Calculated properties

Crystal  Symmetry  Case  Theory  Formation energy of a 5 nm particle, from slabs that a learned potential relaxed and DFT didn't [eV per atom]
AgAuIn₂Te₄  I4̄2m  face: (0 0 1)  r²SCAN+rVV10, with faces that a learned potential relaxed and DFT didn't  -0.174